First-principles data

InGaZnO4 quenched into the amorphous state at 270 K ps⁻¹, O atom (bonded to 2 In and 1 Zn; 3.16 Å from the defect) at an O vacancy (charge 0; the missing O was bonded to 2 In and 1 Ga; nearest metals In at 1.7 Å, In at 2.1 Å, Ga at 2.4 Å, Ga at 3.1 Å and Ga at 3.4 Å) by LAK on r2SCAN geometries (remark: such values missed their lab check; a learned potential made the glass; the structure isn't a minimum in HSE06) => ¹⁷O quadrupolar coupling constant C_Q 5.08 MHz
lone W adatom on an Ti-doped W(110) surface (1/4 of top-layer sites substituted) by r2SCAN+rVV10 (remark: the added element's arrangement is assumed) => dTS(ad–W), shortest, lowest-barrier hop 2.36 Å, adatom height at the transition state of the easiest hop, relative to the clean surface's outermost atom 1.75 Å, q_Bader at the saddle point of the easiest hop -0.34 e, absolute Hirshfeld spin moment of the adatom at the saddle point of the easiest hop 0.00 Bohr magnetons